DFT results

formula	space group	case	functional	remark	result	lab value
In2MnHf2S6	C2/m	-	PBEsol	-	volume per atom 23 A^3/atom	-
Ca3Ag2In	P4/mmm, tetragonal	-	r²SCAN	-	E_form -0.4 eV atom⁻¹	-
Ti3MoRu3Co	P4mm, tetragonal	+3% (100) biaxial strain	r²SCAN	-	density of states N(E) averaged over approximately EF ± 0.2 eV 0.466 states/eV per atom; electron spin polarization in an energy window around EF 0.14 %; maximum local spin moment 1.708 Bohr magnetons	-
MnPt10	C2/m, monoclinic	-	MS-B86bl	-	density of states N(E) averaged over approximately EF ± 0.4 eV 1.141 states/eV per atom; electron spin polarization in an energy window around EF 11.29 %; maximum local spin moment 3.899 Bohr magnetons	-
HfTiW2Si4	Pmmm	-	r²SCAN	-	volume per atom 15 A^3/atom	-
In7NP6	R3m	-	HSE06	-	theoretical band gap 0.2 eV	-
TaTiCo6	I4mm	-	PBEsol+SOC	-	density of states N(E) averaged over approximately EF ± 0.2 eV 1.117 states/eV per atom; maximum local spin moment 1.260 Bohr magnetons; maximum on-site orbital magnetic moment (absolute value) 0.069 Bohr magnetons	-
Ba3PbS4	P4/mmm	-	LDA	-	electron effective mass m* 0.24 m_0	-
Ti6RuTeSe	P-6, hexagonal	in the Zr6RuTeSe lattice	PBEsol	-	density of states N(E) averaged over approximately EF ± 0.2 eV 1.234 states/eV per atom	-
Ti3MoC3N	R3m, rhombohedral	-1.5% (10-10) biaxial strain	PET-MAD-S 1.6 (machine-learned potential)	-	energy difference ΔE with respect to the unstrained lattice 7.304 meV atom⁻¹; average of the two in-plane principal stresses (tension taken as positive) -7.849 GPa	-
bismuth antimonate (BiSbO4)	I4_1/amd, tetragonal	in the BiVO4 lattice	LDA	-	direction-averaged hole mass mh (harmonic mean) 0.661 m_0	-
CrRu2ZnGa	Pmmn, orthorhombic	-	r²SCAN	-	density of states N(E) averaged over approximately EF ± 0.4 eV 0.490 states/eV per atom; electron spin polarization in an energy window around EF 48.45 %; maximum local spin moment 1.814 Bohr magnetons	-
BaMoBiO6	P312, trigonal	-	HSE06	doubtful: it includes the strain energy of another functional's geometry	E_form -1.9 eV atom⁻¹	-
Ti7In4	R-3m	-	PBEsol	-	density ρ 6.443 g cm⁻³; average nearest-neighbor distance 2.780 Å; lattice parameter along the a axis 5.645 Å; c-axis lattice parameter 22.26 Å; average distance from the In site to the atoms in its nearest-neighbour shell 2.859 Å	-
ordered CdS0.25Se0.25Te0.5	Amm2, orthorhombic	-	Stillinger-Weber (force field)	-	energy relative to the Pmm2 ordering 1.162 meV atom⁻¹	-
TiPt7	I4/mmm, tetragonal	+1% (001) biaxial strain	r²SCAN	-	out-of-plane strain ε⊥ for the (001) orientation -1.208 %	-
Fe7Mn	Pmmm, orthorhombic	-	r²SCAN	-	K0 155 GPa	-
cadmium selenide (CdSe)	P4_2/mnm, tetragonal	+1.5% (100) biaxial strain	HSE06	-	c-axis lattice parameter 4.434 Å; density ρ 5.184 g cm⁻³; average nearest-neighbor distance 2.648 Å; shortest bond length from Cd to its first coordination sphere 2.648 Å; longest Cd–neighbour distance in the first coordination sphere 2.715 Å; out-of-plane strain ε⊥ for the (100) orientation -2.540 %	unstrained CdSe (cadmoselite, wurtzite type, P63mc): density = 5.66 g/cm³ (X-ray density)
ordered Cd0.6Zn0.4S0.6Te0.4	I-4m2, tetragonal	-	PBEsol+D3	-	E_form -0.5 eV atom⁻¹	-
HfNiSi3	P2/m, monoclinic	-	r²SCAN	-	shortest bond length from Ni to its first coordination sphere 2.146 Å; longest Ni–neighbour distance in the first coordination sphere 2.237 Å	-
magnesium gallate (MgGa2O4)	R3m, rhombohedral	-	PET-OMat-S (machine-learned potential)	-	volume per atom 11 A^3/atom	-
Ba2Sr2Se3Te	I4/mmm	at 2 GPa	r²SCAN	-	electron effective mass m* 0.38 m_0	-
LaRuC2	Amm2, orthorhombic	-	vdW-DF	doubtful: it includes the strain energy of another functional's geometry	E_form -0.3 eV atom⁻¹	-
Pb2GeTe3	Immm	-	r²SCAN	-	volume per atom 32 A^3/atom	-